{"compound": "La2NiAu2", "space_group": "C2/m, monoclinic", "method": "DFT-r2SCAN", "mean Bader charge on lanthanum atoms [e]": 1.50, "mean Bader charge on nickel atoms [e]": -0.54, "mean Bader charge on gold atoms [e]": -1.24}
{"compound": "Ni3Sn(PO4)4", "space_group": "Pm", "method": "r2SCAN+U", "plasma energy [eV]": 0.56, "root-mean-square Fermi velocity [×10⁵ m/s]": 1.44, "λ × ρ0 [×10⁻¹⁶ Ω m²]": 238, "minimum plasma energy ħω_p [eV]": 0.38, "max. plasma freq. [eV]": 0.80, "electrical resistivity times electron mean free path (ρ·λ) for transport along the best axis [×10⁻¹⁶ Ω m²]": 128}
{"compound": "Cs2NiGeBr6", "space_group": "Fm-3m, cubic", "method": "r2SCAN+U+rVV10 shifted to the HSE06 gap", "direct absorption coefficient at 589 nm [per μm]": 0.00, "photovoltaic efficiency limit of a 0.5 μm film from direct optical transitions [%]": 13.5}
{"compound": "YAuSe2", "space_group": "Pmn21, orthorhombic", "method": "r2SCAN+rVV10 shifted to the HSE06 gap", "refractive index in the long-wavelength limit": 2.87, "ε∞": 8.23, "index of refraction n for 589 nm light": 3.33, "long-wavelength Δn": 0.243, "Δn(589 nm)": 0.505, "threshold energy for direct absorption of 1 per micrometer [eV]": 2.17}